DFT results

formula; symmetry; case; method; remark; result
cubic Cu4I3Cl; P-43m, #215; -; optB88-vdW; -; directionally averaged hole effective mass (harmonic mean) 0.486 m₀
triclinic C14H12O8S4; P-1, #2; under an applied pressure of 3 GPa; r2SCAN+D4; -; directionally averaged hole effective mass (harmonic mean) 2.228 m₀
rhombohedral K4HgP2; R-3m, #166; +1% equibiaxial strain in (11-20), other strain components zero; DFT (LDA); doubtful; directionally averaged hole effective mass (harmonic mean) 2.186 m₀
triclinic C3H7PO2; P-1, #2; under an applied pressure of 4 GPa; r2SCAN+D3(BJ); -; directionally averaged hole effective mass (harmonic mean) 1.681 m₀
triclinic TiSOCl6; P-1, #2; (001) in-plane biaxial strain of -2%; rev-vdW-DF2; doubtful; directionally averaged hole effective mass (harmonic mean) 2.394 m₀
K2CaCl4; I4/mmm; -; DFT-r2SCAN; -; directionally averaged hole effective mass (harmonic mean) 2.431 m₀
monoclinic C24H28N2O4; C2/c, #15; -; r2SCAN+rVV10; doubtful; directionally averaged hole effective mass (harmonic mean) 4.081 m₀
triclinic NaAgI6; P-1, #2; (001) in-plane biaxial strain of +1.5%; MS-PBEl; doubtful; directionally averaged hole effective mass (harmonic mean) 0.519 m₀
PdGeS; Pca21; -; DFT-r2SCAN; doubtful: the gap is so narrow that the bands may be inverted; directionally averaged hole effective mass (harmonic mean) 0.369 m₀
hexagonal BaHSeI; P6_3mc, #186; -; MS-B86bl; -; directionally averaged hole effective mass (harmonic mean) 2.096 m₀
cubic calcium fluoride (CaF2); Fm-3m, #225; -1% [111] uniaxial strain; WC; -; directionally averaged hole effective mass (harmonic mean) 1.977 m₀
trigonal TiSn3SSe7; P3m1, #156; -; r2SCAN+D3(BJ); -; directionally averaged hole effective mass (harmonic mean) 0.189 m₀
monoclinic POF; P2_1, #4; -; DFT (LDA); doubtful; directionally averaged hole effective mass (harmonic mean) 1.199 m₀
monoclinic Ga6AlInAs7Sb; Cm, #8; uniaxial strain ∥ [001]: -1.5%, transverse dimensions constant; DFT-PBEsol; -; "directionally averaged hole effective mass (harmonic mean) 0.093 m₀; E_strained − E_unstrained 2.147 meV per atom; longitudinal stress in uniaxial tension (+) or compression (−) -1.836 GPa"
rhombohedral NaBrF6; R-3m, #166; -; DFT-r2SCAN; -; directionally averaged hole effective mass (harmonic mean) 3.808 m₀
rhombohedral K5H4Br; R-3m, #166; -; WC; doubtful; directionally averaged hole effective mass (harmonic mean) 1.694 m₀
Li2Ba2PBi; P-6m2; -; DFT (LDA); -; directionally averaged hole effective mass (harmonic mean) 0.240 m₀
MgCd2ZnS4; P-42m; -; GAM; -; "directionally averaged hole effective mass (harmonic mean) 0.504 m₀; GH 22.16 GPa; E_Hill 58.34 GPa; elastic stiffness constant C11 70.58 GPa; elastic stiffness constant C12 44.16 GPa"
bromoform (CHBr3); P6_3, #173; -; vdW-DF-cx; doubtful; directionally averaged hole effective mass (harmonic mean) 6.139 m₀
monoclinic C10H10Br2N2Pd; C2/m, #12; -; DFT-HSE06; doubtful; directionally averaged hole effective mass (harmonic mean) 4.266 m₀
Sr2CaSn3O9; Pm; -; r2SCAN+D3(BJ); -; directionally averaged hole effective mass (harmonic mean) 2.201 m₀
triclinic C8H26Al2N4; P-1, #2; under an applied pressure of 1.5 GPa; HSE06+D3(BJ); doubtful; directionally averaged hole effective mass (harmonic mean) 2.589 m₀
monoclinic ZrMoWO8; Cm, #8; -; MGGAC; doubtful; directionally averaged hole effective mass (harmonic mean) 2.086 m₀
orthorhombic Mg2MoO5; Cmcm, #63; under an applied pressure of 15 GPa; TASK; -; directionally averaged hole effective mass (harmonic mean) 1.556 m₀